## NiVO₃ (space group C2, monoclinic)
r2SCAN+U results
formation energy: -1.9 eV/atom

## TiSnS3 (space group Pnma), start: r²SCAN
G0W0@r2SCAN results
least direct gap by G0W0 from r2SCAN: 0.98 eV
excess of the least direct gap over the band gap by G0W0 from r2SCAN: 0.03 eV

## Sr₂MnNbO₆ (space group C2/m, monoclinic)
DFT-r2SCAN results
largest atomic moment: 3.21 μB
magnetisation: 0.00 T
lead of parallel spins over the best other order: -16 meV per magnetic atom

## Cs₂Cd₃Te₄ (space group Ibam, orthorhombic)
DFT-PBE results
formation energy: -0.7 eV/atom